{"formula": "triclinic Mo3 Nb1 Se7 Te1", "sg": "P1, No. 1", "case": "W substituting for Mo (next to 5 Se and 1 Te), 1 in 6", "xc": "rev-vdW-DF2", "mean density of states in a window of roughly ±0.4 eV centred on EF [states/eV per atom]": 0.374}
{"formula": "trigonal Ge2 Ni5 Ru2 Si2", "sg": "P3m1, No. 156", "case": "neutral antisite Ru on the Si sublattice (11-fold site), 33-atom cell", "xc": "v2-sregTM", "mean density of states in a window of roughly ±0.4 eV centred on EF [states/eV per atom]": 0.695}
{"formula": "211 MAX phase Nb2AlC", "case": "Sb substituting for Nb, 1 in 16", "xc": "DFT-HSE06", "mean density of states in a window of roughly ±0.4 eV centred on EF [states/eV per atom]": 0.311}
{"formula": "Ti3Pd5", "sg": "P4/mmm", "xc": "OFR2", "mean density of states in a window of roughly ±0.4 eV centred on EF [states/eV per atom]": 0.732}